DFT results

| compound | symmetry | system | theory | remark | result | measured |
|---|---|---|---|---|---|---|
| tetragonal HfSb2ScTi2 | I4mm, No. 107 | - | r2SCAN+D3(BJ) | - | DOS near EF (about ±0.4 eV) 0.757 states/eV per atom | - |
| hexagonal Ag3As2Ca3Sb | P-62m, No. 189 | - | GGA-PBEsol | - | minimum optical phonon frequency ω_min at the Γ point (imaginary modes negative) 64.32 1/cm | - |
| tetragonal Cl2Rb | I4/mmm, No. 139 | (100) surface plane, 9.0 Å slab | r²SCAN | - | surface energy σ 0.27 J m-2 | - |
| tetragonal BaCaZn | P4/nmm, No. 129 | Cu incorporated on the Zn sublattice, 1 in every 8 substituted | r²SCAN | - | substitution energy E_sub 0.57 eV | - |
| tetragonal ordered Mg0.2Hg0.8Se | I-4m2, No. 119 | (100) surface plane, 8.7 Å slab | r²SCAN | - | electron affinity χ 4.66 eV | - |
| trigonal AgAl3Cu | P-3m1, No. 164 | In incorporated on the Ag sublattice, 1 in every 8 substituted | r2SCAN+SOC | - | DOS near EF (about ±0.4 eV) 0.294 states/eV per atom | - |
| hexagonal AlAuTi | P-6m2, No. 187 | (11-20) surface plane, 8.7 Å slab | HSE | - | DOS near EF (about ±0.2 eV) 0.596 states/eV per atom | - |
| orthorhombic In2STe2 | Fdd2, No. 43 | neutral Te vacancy, periodic cell with 30 atoms | DSH | - | computed widest band gap in the vicinity of the Fermi level 2.079 eV; computed energy gap between occupied and unoccupied states 2.079 eV | - |
| RuCuAl3 | I4mm | (110) surface, 6.6 Å film | GGA-PBEsol | doubtful | DOS near EF (about ±0.2 eV) 0.396 states/eV per atom | - |
| orthorhombic Ag2InSr5 | Fmmm, No. 69 | La incorporated on the Sr sublattice (9-fold site), 1 in every 20 substituted | r2SCAN+SOC | - | DOS near EF (about ±0.4 eV) 0.786 states/eV per atom | - |
| tetragonal Cu4Ga3PtY2 | P-4m2, No. 115 | neutral Ga on the Y site, 30-atom cell, μi = μi(pure element) | HSE | doubtful: it includes the strain energy of another functional's geometry | formation energy 2.80 eV | - |
| tetragonal ordered Mg0.25Zn0.75O | I4/mmm, No. 139 | - | r²SCAN | - | enthalpy of formation -1.89 eV atom⁻¹ | - |
| tetragonal germanium disulphide | I-42d, No. 122 | Cd incorporated on the Ge sublattice, 1 in every 10 substituted | DSH | - | computed widest band gap in the vicinity of the Fermi level 3.055 eV; computed energy gap between occupied and unoccupied states 0.000 eV; M_tot per cell 2 μB; maximum local spin moment 0.269 μB | undoped GeS2 (phase not stated): band gap = 3.4 eV |
| TiFe7 | Im-3m | neutral Fe vacancy (next to 8 Fe), 32-atom cell, Ti-rich | mBEEF | doubtful: it includes the strain energy of another functional's geometry | formation energy 2.15 eV | - |
| tetragonal copper cobalt germanium sulfide | I-42m, No. 121 | B incorporated on the Ge sublattice, 1 in every 4 substituted | r2SCAN+rVV10 | not the ground state; doubtful: the moment doesn't fit the electron count, so bands are partly filled on this k-mesh | M_tot per cell 12.03 μB; maximum local spin moment 2.337 μB | - |
| cubic CoFe | Pm-3m, No. 221 | (110) surface plane, 4.0 Å slab | GGA-PBEsol | - | work function Φ 4.85 eV | - |
| orthorhombic LuZn2 | Imma, No. 74 | (110) surface plane, 3.7 Å slab | r²SCAN | - | ⟨dNN⟩ 2.658 angstrom; distance between the top and bottom atomic planes of the slab 2.998 angstrom; minimum interatomic distance 2.585 angstrom | - |
| cubic CrFe4Rh | F-43m, No. 216 | neutral Fe vacancy, 24-atom cell, μi = μi(pure element) | r²SCAN | doubtful | formation energy 1.32 eV | - |
| Ga2Te5 | Cmc21 | sheet, 2 layers | HLE16 | doubtful | electron affinity χ 4.88 eV | - |
| La8Al2Ge | C2/m | (001) surface, 20.1 Å film | GGA-PBEsol | - | surface energy σ 0.98 J m-2 | - |
| tetragonal MgN5Zr4 | I4/m, No. 87 | neutral N vacancy (next to 2 Mg and 4 Zr), periodic cell with 30 atoms | GGA-PBEsol | - | DOS near EF (about ±0.4 eV) 0.242 states/eV per atom | - |
| Y8GaSe4S3 | R-3m | - | MS0 | - | DOS near EF (about ±0.4 eV) 0.340 states/eV per atom | - |
| orthorhombic AlIrNiY2 | Imm2, No. 44 | (100) surface plane, 6.2 Å slab | r²SCAN | - | work function Φ 3.34 eV | - |
| NaLuO2 | R-3m | (11-20) surface, 9.9 Å film | HSE12 | - | computed band gap 4.07 eV | - |
| rhombohedral Ni4Zn | R-3m, No. 166 | - | GGA-PBEsol | - | DOS near EF (about ±0.4 eV) 1.285 states/eV per atom; degree of spin polarisation around EF -44.80 %; maximum local spin moment 0.600 μB | - |
| monoclinic Ta4Ti4W3 | C2/m, No. 12 | (110) surface plane, 8.9 Å slab | r2SCAN+SOC | - | DOS near EF (about ±0.2 eV) 1.181 states/eV per atom | - |
| Cu2In3Mg3Rh | - | film with its surfaces parallel to the (10-10) planes, ≈13-Å-thick layer with the outermost In substituted by Cd, indices in the ordered crystal's lattice basis | AM05 | - | work function Φ 3.64 eV | - |
| PtAuBi2 | R-3m | neutral Au vacancy, 28-atom cell, from the pure elements | r²SCAN | - | formation energy -0.09 eV | - |
| InAl4P3Sb2 | R3m | (11-20) surface, 8.2 Å film | sX-LDA | - | computed minimum direct band gap 1.566 eV | - |
| ilmenite-type ZnTiO3 | R-3 | Hf substituting for Zn, 25% Hf | HSE | - | computed widest band gap in the vicinity of the Fermi level 3.252 eV; computed energy gap between occupied and unoccupied states 1.399 eV; M_tot per cell 2 μB; maximum local spin moment 0.821 μB | undoped ZnTiO3 (R-3): band gap = 3.1 eV |
| tetragonal CuTiZr | P4/nmm, No. 129 | (100) surface plane, 4.6 Å slab | LDA | - | work function Φ 3.84 eV | - |
| orthorhombic CaP2Pd2Sr | Pmm2, No. 25 | - | HSE | - | compression modulus 82 GPa | - |